Computed values

Formula	Case	Functional	Remark	Result
native oxide of molybdenum, modeled as amorphous MoO<sub>3</sub> with 4.1 OH per nm²	reaction O-[C6H11]* + HfCl4 → O-HfCl3* + [C6H11]Cl at a full inhibitor layer of 3-hexyne (bound by hexyne + H* → C6H11*; 2.7 per nm²), less one molecule per cell,, supercell area of 1.46 nm²	HSE06-D3(BJ)//r²SCAN+rVV10	not checked against measurements; one patch of a glass that a learned potential made	reaction energy with the products still adsorbed, referenced to the separated reactants 0.34 eV; reaction energy from the separated reactants to the separated products 0.98 eV
α-GaN	bromine dopant on a nitrogen site (Br<sub>N</sub>), +2 charge state, 1 × 10²⁰ defects per cm³, excluding scattering by free carriers, isotropic average	r²SCAN + T-matrix and Boltzmann transport	this method missed its lab check on dopants that give free carriers	lattice thermal conductivity at room temperature with defect scattering from the mass difference only 163 W/(m·K)